Computed values

| compound | case | functional | remark | E_seg,min (bulk interstitial reference in MoSi2, negative = bound) [eV] |
|---|---|---|---|---|
| interstitial N segregated to the (112)[1-10] STGB of C11b-structured MoSi2 | one segregated atom for every 0.82 nm² of boundary | RPBE | not checked against measurements | -1.23 |
| interstitial F at the coincidence interface of tetragonal MoSi2(110) with N-terminated TiN(111) | one solute atom per 0.71 nm², matched at 4:9 surface cells, rotated by 0.1°, TiN strained by 0.9% and 0.6% | RPBE | not checked against measurements; an idealized interface, with no sites tried inside the TiN | -5.14 |